DFT results

crystal; system; functional; remark; result
non-crystalline Ga-Zn oxide of metal composition Ga:Zn = 1:2; "Zn atom (bonded to 4 O; 3.70 Å from the defect) at an O vacancy holding one H (charge -1; as H on metal; the missing O was bonded to 4 Zn; nearest metals Zn at 1.7 Å, Zn at 2.0 Å, Zn at 2.3 Å, Zn at 2.7 Å and Zn at 3.3 Å)"; r²SCAN; "such values missed their lab check; a learned potential made the glass; it may ionize in a larger cell; metals trap two of the electrons, and in HSE06 such forms are almost never as stable as charge +1; includes a lasting rearrangement of the glass"; "⁶⁷Zn quadrupole coupling constant (C_Q) 28.9 MHz; asymmetry parameter of the nuclear quadrupole interaction 0.73"
non-crystalline Ga-Zn oxide of metal composition Ga:Zn = 1:5; "Zn atom (bonded to 4 O; 3.01 Å from the defect) at an O vacancy holding one H (charge -1; as H on metal; the missing O was bonded to 5 Zn; nearest metals Zn at 2.0 Å, Zn at 2.0 Å, Zn at 2.2 Å, Zn at 2.4 Å and Zn at 2.5 Å)"; LAK on r2SCAN geometries; "such values missed their lab check; a learned potential made the glass; it may ionize in a larger cell; metals trap two of the electrons, and in HSE06 such forms are almost never as stable as charge +1"; ⁶⁷Zn quadrupole coupling constant (C_Q) 33.6 MHz